| Compound | System | Theory | Remark | Silicon partial atomic charge (IAO scheme, ground state) [e] |
|---|---|---|---|---|
| SiO2 on diamond(111) | Si atom (bonded to 4 O at 1.60 to 1.61 Å; 1.3 Å into the amorphous SiO2 from the interface) in a stack | HSE06 | one small model of the interface | 1.82 |
| HfO2 on (001) silicon | Si atom (bonded to 1 O at 1.67 Å and 2 Si at 2.38 Å; 2.1 Å from the defect's centre; 1.9 Å into the Si from the interface) at a Si vacancy (charge 0; 0.4 Å into the Si from the interface) in a stack | HSE06 | one small model of the interface | 0.56 |
| HfO2 (monoclinic, (001) orientation) on SiO2 (amorphous) | Si atom (bonded to 4 O at 1.60 to 1.65 Å; 3.5 Å from the defect's centre; 4.3 Å into the amorphous SiO2 from the other interface) at interstitial H (charge +1; 6.7 Å into the amorphous SiO2 from the interface) in a stack | HSE06 | one small model of the interface | 1.85 |
| HfO2/SiO2 on Si0.5Ge0.5(001) strained to Si | Si atom (bonded to 1 O at 1.65 Å, 2 Ge at 2.39 to 2.42 Å and 1 Si at 2.48 Å; 1.3 Å from the defect's centre; 0.4 Å into the Si0.5Ge0.5 from the Si0.5Ge0.5/SiO2 interface at the channel's upper face) at an O vacancy (charge 0; 0.1 Å into the amorphous SiO2 from the Si0.5Ge0.5/SiO2 interface at the channel's upper face) in a stack | HSE06 | one small model of the interface; the alloy is an ordered stand-in | 0.60 |
| SiO2 on (001) silicon | Si atom (bonded to 1 S at 2.05 Å and 3 Si at 2.30 to 2.41 Å; bonded to the added S; 0.7 Å into the Si from the interface) at a Si dangling bond (backed by three Si, a model of the Pb1 centre) with added S (charge -1; at the interface) in a stack | HSE06 | one small model of the interface | 0.16 |
| HfO2/SiO2 on a (001)-oriented silicon substrate | Si atom (bonded to 4 O at 1.61 to 1.63 Å; 3.0 Å from the defect's centre; 1.1 Å into the amorphous SiO2 from the SiO2/HfO2 interface nearest the channel's upper face) at an O vacancy (charge 0; 0.9 Å into the amorphous SiO2 from the SiO2/HfO2 interface nearest the channel's upper face) in a stack | HSE06 | one small model of the interface; includes a wider rearrangement of the stack; its carriers may lie in a trap of the stack's own; atoms move off their sites; a lower structure may be missing | 1.79 |
| SiO2 (amorphous) on MoS2 (monolayer) | Si atom (bonded to 3 O at 1.63 to 1.65 Å and 1 Si at 2.43 Å; 1.4 Å from the defect's centre; 7.1 Å into the amorphous SiO2 from the interface) at an O vacancy (charge 0; 7.6 Å into the amorphous SiO2 from the interface) in a stack | HSE06 on HSE06+D3(BJ) geometries | one small model of the interface | 1.37 |
| SiO2 film on (1-100)-oriented 4H-SiC | Si atom (bonded to 3 O at 1.56 to 1.57 Å and 1 C at 2.00 Å; bonded to the added C; 3.9 Å into the amorphous SiO2 from the interface) at interstitial C (charge +2; 5.2 Å into the amorphous SiO2 from the interface) in a stack | HSE06 | one small model of the interface; atoms move off their sites | 1.77 |
| SiO2-on-Si3N4 structure | Si atom (bonded to 3 N at 1.75 to 1.79 Å and 1 Si at 2.42 Å; 1.5 Å from the defect's centre; 0.5 Å into the amorphous Si3N4 from the interface) at an O vacancy (charge -1; spin moment 1 μB; 0.3 Å into the amorphous Si3N4 from the interface) in a stack | HSE06 | one small model of the interface; the carrier is trapped on other atoms nearby | 1.05 |
| Al2O3/In0.5Ga0.5As(110) stack | added Si atom (bonded to 3 As at 2.37 to 2.42 Å; 1.0 Å into the In0.5Ga0.5As from the interface) at a Ga dangling bond (backed by three As) with Si in place of the Ga (charge +1; spin moment 1 μB; 1.0 Å into the In0.5Ga0.5As from the interface) in a stack | HSE06 | one small model of the interface; the alloy is an ordered stand-in | 0.20 |
| HfO2/SiO2 gate stack on Si0.75Ge0.25(001) biaxially strained to Si | Si atom (bonded to 1 O at 1.64 Å, 1 S at 2.03 Å and 2 Ge at 2.43 to 2.44 Å; bonded to the added S; at the Si0.75Ge0.25/SiO2 interface at the channel's lower face) at a Si dangling bond (backed by two Ge and one O) with added S (charge -1; 0.9 Å into the amorphous SiO2 from the Si0.75Ge0.25/SiO2 interface at the channel's lower face) in a stack | HSE06 | one small model of the interface; the alloy is an ordered stand-in | 0.83 |
| Si3N4/GaN (polar faces) | Si atom (bonded to 3 N at 1.73 to 1.77 Å and 1 Si at 2.38 Å; 1.4 Å from the defect's centre; 5.7 Å into the amorphous Si3N4 from the interface at the N face (000-1) of GaN) at an N vacancy (charge +1; 5.3 Å into the amorphous Si3N4 from the interface at the N face (000-1) of GaN) in a stack | HSE06 | one small model of the interface; includes a wider rearrangement of the stack; atoms move off their sites; a bond of the stack has broken | 1.08 |
| Si2N2O on (001) silicon | Si atom (bonded to 3 O at 1.63 to 1.66 Å and 1 Si at 2.47 Å; 1.4 Å from the defect's centre; 1.3 Å into the amorphous Si2N2O from the interface) at an O vacancy (charge 0; 0.1 Å into the Si from the interface) in a stack | HSE06 | one small model of the interface | 1.38 |